Computed values

compound  symmetry  system  functional  formation energy E$_{f}$ [eV]
ordered Sc$_{0.5}$Al$_{0.5}$N  No. 8  neutral N vacancy (site 1 of 6), 36-atom supercell, elemental reference states  DFT (PBEsol)  3.90